Calculated properties

Formula  Space group  Case  Functional  Remark  Result
Cu1 La1 Mg1 P2  Cm  -  r2SCAN meta-GGA  -  mean atomic volume 20.6 A^3/atom
O5 Sr2 W1  C2/c  under biaxial strain of +1.2% in the (001) plane  PET-OMAD-S (machine-learned potential)  -  mean atomic volume 14.7 A^3/atom
Cr1 Cu3  Pm3̄m  -  r2SCAN meta-GGA  -  net magnetization 0.00 μB per atom
K2GaH5  P4/mmm  -  vdW-DF3-opt1  -  mean atomic volume 14.7 A^3/atom
Ag3 Nb1 S2 Te2  Cmm2  -  r2SCAN meta-GGA  -  directionally averaged hole effective mass (harmonic mean) 0.530 m_e; highest Gamma-point phonon wavenumber of the calculated cell 393.5 1/cm
Au2 Co1 Cu1 Sn2  Immm  +1.5% [100] uniaxial strain, lateral dimensions fixed  TASK  not the ground state  computed band-gap energy 0.00 eV
Mg1 Se2  Pnnm  -  r2SCAN meta-GGA  -  mean atomic volume 23.1 A^3/atom
Cu4 In1 Mn1  F4̄3m  uniaxial strain ε = +2% along [110]  DFT-LDA  -  net magnetization 0.66 μB per atom
Cu7Si  Fm-3m  -  vdW-DF3-opt1  -  computed band-gap energy 0.00 eV
Mo4 Se3  R3̄m  with the lattice vectors of Bi₄Se₃  r2SCAN meta-GGA  -  DOS within ~0.2 eV of E_F 0.371 states/eV per atom; electron spin polarization in an energy window around E_F 56.07 %; largest local spin magnetic moment μ_spin 2.709 μ_B
Ca3 O4 Zn1  Pm  -  r2SCAN meta-GGA  doubtful  directionally averaged hole effective mass (harmonic mean) 1.643 m_e
Al1 Hf1 Pt1 Rh1  I4̄m2  -  HSE06 hybrid DFT  -  DOS within ~0.2 eV of E_F 0.113 states/eV per atom
Al1 Mo1 Ni1 W1  F4̄3m  -  PET-OMat-S (machine-learned potential)  -  mean atomic volume 14.4 A^3/atom
Ag2Sb  Fm-3m  -  MACE-MPA-0 (machine-learned potential)  -  lowest Γ-point phonon frequency excluding acoustic modes (imaginary reported as negative) 78.49 1/cm
Cd1 Cu2 O8 V2 Zn1  C2/m  under biaxial strain of +1.5% in the (001) plane  r2SCAN meta-GGA  without LO-TO splitting  maximum zone-center phonon frequency (no LO-TO splitting) 837 1/cm
Br1 Ca4 I1 P2  P2/m  -  PBEsol+SOC  -  lowest Γ-point phonon frequency excluding acoustic modes (imaginary reported as negative) 57.09 1/cm